PBEsol ΔSCF on r2SCAN+rVV10 geometries predicts that an O atom (bonded to H and O, and to Cu of the surface; one of 2 alike) of intact adsorbed H2O2 on pristine Cu(100) (adsorption density 0.99 nm⁻²) (remark: not checked against measurements; at best metastable, as a reacted form is lower) has an O 1s core-level shift relative to O bonded to H and O in gas-phase H₂O₂ (adsorbate-free surface's work function added) of -3.98 eV.

RPBE gives Ag diffusion along the symmetrical [11̄0] tilt boundary (Σ = 3, (112) boundary plane) in body-centred cubic Mo (remark: the same calculation in r2SCAN missed its lab check) an Ag–V pair migration energy along [11̄0] (Mo sites) of 1.45 eV and an Ag–V pair migration energy along [111̄] (Mo sites) of 1.30 eV.

PBEsol (partly with r2SCAN force constants) + T-matrix and Boltzmann transport predicts that interstitial Pt in zinc-blende InP (space group F-43m) (neutral) (remark: the same calculation in r2SCAN missed its lab check; rough, as it's largely extrapolated to long waves; from a small supercell, whose images affect the defect strongly; rough, as an atom is too loosely held to be harmonic) has a κ_lat(300 K) at a defect concentration of 1×10²¹ cm⁻³ of 3.57 W m-1 K-1.

hybrid DFT (HSE06) gives the complex formed by a tungsten atom occupying an indium lattice site and an indium vacancy in InGaZnO₄ (space group P2/m, no. 10) (Ga and Zn ordered in rows, charge -1, spin 1/2, on the In site with 6 O at a mean 2.19 Å and the In site with 6 O at a mean 2.19 Å, about C1 symmetry, nucleus: In with 6 O at 2.09 to 2.25 Å, 3.27 Å from the atom with the most spin) (remark: sensitive to the k-mesh) a C_Q(¹¹⁵In) of 172 MHz, a nuclear quadrupole coupling asymmetry η of 0.78, a ∫(ρ↑ − ρ↓) dV over the atom's Voronoi cell of 0.022 electrons, a s-orbital spin population in the atom's PAW sphere of 0.019 electrons, a p contribution to the site's PAW-sphere spin magnetisation of 0.007 electrons and an integrated d spin density inside the atomic PAW sphere of 0.001 electrons.

binary-encounter-Bethe (BEB) theory on G0W0 levels//ωB97X-D3(BJ) gives gaseous WCl5(OEt) (name: pentachloro(ethoxo)tungsten) (remark: not checked against measurements) an electron-impact total ionization cross section (TICS) at 12 eV of 0.648 Å², an electron-impact total ionization cross section (TICS) at 15 eV of 4.13 Å², an electron-impact total ionization cross section (TICS) at 20 eV of 11.2 Å², an electron-impact total ionization cross section (TICS) at 30 eV of 20.7 Å², an electron-impact total ionization cross section (TICS) at 50 eV of 28.2 Å² and an electron-impact total ionization cross section (TICS) at 70 eV of 29.6 Å².

DFT (r2SCAN) predicts that tetragonal (P42/nmc) Hf0.5Zr0.5O2 with Sr on 3.12% of the cation sites and compensating vacancies on 1.56% of the O sites (clamped to the polar phase's (111) plane at +3% biaxial strain, in its own lowest orientation, one quasi-random Zr16Hf15SrO63 cell) (remark: the same calculation in r2SCAN+rVV10 missed its lab check; the tetragonal cell is distorted, and is tetragonal only on average) has an energy difference from the polar Pca2_1 film, E − E_film(Pca2_1) of -2.6 meV per formula unit.

DD-r2SCAN predicts that a silver atom occupying a zirconium lattice site in monoclinic ZrO₂ (space group P2₁/c, no. 14) (spin state with total moment 1 μB for defect charge +2 and 0 μB for defect charge +1, metastable form of the defect at charge +1) (remark: the same atoms are lower as another defect) has a configuration-coordinate difference ΔQ between the q = +2 and q = +1 equilibrium geometries of 2.43 amu^½ Å and a largest shift in atomic position between the relaxed +2 and +1 charge states of 0.13 Å.

r2SCAN on HSE06 geometries gives the complex formed by a carbon atom occupying a boron lattice site and a magnesium atom occupying a boron lattice site in BN (space group F4̄3m, no. 216) (charge -1, spin 1/2, about C1 symmetry, nucleus: C with 3 N at 1.40 to 1.48 Å, part of the defect and with the most spin) (remark: this charge is never the stable one; in a test radical the isotropic part was over 25% off the all-electron value) an isotropic ¹³C hyperfine coupling constant of 268 MHz and an axial component b of the carbon-13 hyperfine tensor (A∥ = a + 2b) of 74.8 MHz.

PBE0-D4//rev-vdW-DF2 predicts that solid Ga2(C4H11OSi)2(CH2SiMe3)4 (C4H11OSi has SMILES C[Si](C)(C)C[O-], CH2SiMe3 has SMILES C[Si](C)(C)[CH2-]) (molecular crystal in the P1̄ structure, primitive cell of 2 formula units) (remark: the same calculation in rev-vdW-DF2 missed its lab check on differences between like compounds; melting and decomposition are ignored; this method overstates metal-organics' vapor pressures, on average over tenfold) has a common logarithm of the equilibrium vapor pressure in Pa at 25 °C of -4.6, a common logarithm of the equilibrium vapor pressure in Pa at 150 °C of 2.9, a common logarithm of the equilibrium vapor pressure in Pa at 200 °C of 4.7, a common logarithm of the equilibrium vapor pressure in Pa at 250 °C of 6.2 and a solid–vapour equilibrium temperature at 1 Torr of 406 K.

RPBE//r2SCAN+rVV10 gives the reaction B(C2H5)3(g) → B(C2H5)2* + C2H5* (dissociative adsorption; B(C2H5)2 goes to the N atom and C2H5 to the Al atom) at two bonded surface atoms (bare Al and bare N) on AlN(101̄0) (clean surface) (in-plane supercell area of 1.23 nm²) (remark: not checked against measurements) an energy of adsorption of the unreacted species (exothermic taken as negative) of -0.15 eV and a ΔE from reactants at infinite separation to product of -0.59 eV.

harmonic transition-state theory on r2SCAN+rVV10//rev-vdW-DF2 predicts that the dissociation of adsorbed IrF₆ into adsorbed IrF₅ and F on Al/Ir-terminated IrAl(110) with 7.8 preadsorbed H atoms per nm² (in-plane cell area 1.02 nm²) (remark: the same calculation in rev-vdW-DF2 missed its lab check on clean surfaces' barriers; the layer rearranges into a higher form than its reference, and a lower one may exist; an adsorbed state may be short-lived; may be too fast, as any rise to the separated fragments isn't counted) has a log10 k_f(200 °C) in s⁻¹ of 12.3, a log10 k_f(300 °C) in s⁻¹ of 12.3 and a log10 k_f(400 °C) in s⁻¹ of 12.3.

HSE06 on r2SCAN geometries predicts that an In atom (bonded to 5 O; 2.22 Å from the defect) at an O vacancy (charge +2; the missing O was bonded to 2 In and 1 Zn; nearest metals Zn at 1.9 Å, In at 2.2 Å, In at 2.3 Å, In at 3.2 Å and In at 3.5 Å) in amorphous phase of In-Ga-Zn-O with 10:1:1 cation stoichiometry (remark: such values missed their lab check, which had only other elements; a learned potential made the glass) has a QCC C_Q for In-115 of 199 MHz.

r2SCAN ΔSCF predicts that a Ti atom (bonded to 6 N at 1.77 to 2.42 Å; bonded to the added N; 0.3 Å outside the electrode's outer plane) at N on O's site (2.0 Å into the amorphous Ta2O5 from the electrode's outer plane) in a stack of amorphous Ta₂O₅ film with TiN(001) top and bottom electrodes and 5.2 × 10¹⁴ cm⁻² of extra oxygen (remark: atoms' shifts narrowly missed their lab check; one small model of the interface) has a Ti 2p3/2 BE (vs. E_F, calibrated to one measured line) of 455.53 eV and a Ti 2p BE shift vs. the mean BE inside the defect-free electrode of 0.48 eV.

DFT (r2SCAN) predicts that a Zn atom (bonded to 4 O; 1.86 Å from the defect) at an O vacancy (charge 0; the missing O was bonded to 1 In and 2 Zn; nearest metals Zn at 1.6 Å, In at 1.6 Å, Zn at 1.9 Å, Ga at 3.4 Å and Ga at 3.6 Å) in amorphous phase of In-Ga-Zn-O with 1:2:1 cation stoichiometry (remark: not checked against measurements; a learned potential made the glass; with the core hole its sign may differ) has a Zn 1s BE shift (initial state only) vs. mean Zn BE of the defect-free film of 0.49 eV and a defect-induced initial-state shift in the Zn 1s binding energy of the same atom of 0.57 eV.

ωB97M-V//r2SCAN+rVV10 gives the ligand transfer Cl* + Hhfac → hfac* + HCl, which hands hfac to a top La atom (originally bonded to 8 Cl) on LaCl₃(101̄0) (surface area of 1.96 nm² per cell) (remark: r2SCAN+rVV10 missed its lab check on barriers) a reaction barrier with respect to the adsorbed reactant of 0.71 eV, a TS energy relative to separated reactants of -0.37 eV, an E_TS − E_products(ads) of 0.09 eV and an overall barrier height with desorption, max(E_j − E_i) for state j after state i of 0.86 eV.

r2SCAN+rVV10 gives aniline adsorbed on bare Si(111), with adatoms and rest atoms (2×2) (undissociated, 0.65 molecules/nm²) (remark: this method missed its lab check) an adsorption energy, negative when adsorption is favourable of -1.24 eV.